Simulation summary

| formula | space group | system | functional | remark | result |
|---|---|---|---|---|---|
| ZrSe$_{2}$ (zirconium selenide) | - | two-dimensional (2D) nanosheet, in-plane uniaxial ε = +6%, ⊥ shortest lattice translation | GGA-PBEsol | without LO-TO splitting | highest phonon wavenumber at q = 0 (without LO–TO splitting) 243 1/cm |
| Ta | Im-3m | - | r²SCAN | - | electronic DOS in a window of about ±0.2 eV centered on the Fermi energy 1.266 states/eV per atom; Fermi-surface average of v$_{F}$ 6.123 10⁵ m/s |
| sodium bismuth fluoride NaBiF6 | Fm-3m, cubic | - | LDA | doubtful | hole effective mass m$_{h}$* harmonically averaged over directions 4.071 mₑ |
| Ti$_{3}$CN$_{2}$ | #15 | - | GFN1-xTB (tight binding) | - | bulk elastic modulus 246 GPa |
| NiCu$_{3}$As$_{2}$ (nickel copper arsenide) | #115 | - | LDA | - | formation energy per atom -0.07 eV per atom |
| Ba$_{2}$OBr$_{2}$ | #72 | lattice parameters set to Ba$_{2}$OI$_{2}$ values | vdW-DF-cx | without LO-TO splitting | highest phonon wavenumber at q = 0 (without LO–TO splitting) 394 1/cm |
| Heusler TiNi2Ga | Fm-3m | on the lattice of TiNi2Al | rev-vdW-DF2 | - | electronic DOS in a window of about ±0.2 eV centered on the Fermi energy 0.855 states/eV per atom; Fermi-surface average of v$_{F}$ 2.843 10⁵ m/s; maximum atom-resolved spin moment 0.000 Bohr magnetons |
| ordered Mg$_{0.375}$Zn$_{0.625}$O | #6 | under biaxial strain of -1% in the (001) plane | WC | - | volume 12.4 Å3/atom |
| intermetallic Mo$_{2}$Ni$_{3}$Ag$_{3}$ | #6 | +1.5% [010]/[100] shear strain | PET-OMat-S (machine-learned potential) | - | energy relative to the unstrained structure 0.515 meV atom⁻¹; shear stress component 0.756 GPa |
| ZrMoCN | #160 | - | SevenNet-0 (machine-learned potential) | - | Voigt–Reuss–Hill shear modulus 48.29 GPa; Hill Young's modulus E$_{H}$ 134.8 GPa; elastic constant C$_{11}$ 275.7 GPa; elastic constant C$_{12}$ 196.9 GPa; elastic constant C$_{13}$ 174.9 GPa; elastic constant C$_{33}$ 298.5 GPa |
| PtSi (platinum silicide) | #198 | lattice parameters set to CoSi values | GGA-PBE | - | frequency of the lowest Γ-point optical mode (negative values denote imaginary frequencies) 79.12 1/cm |
| ZnSnO$_{3}$ (zinc tin oxide) | #29 | - | GGA-PBEsol | - | electron band mass 0.15 mₑ |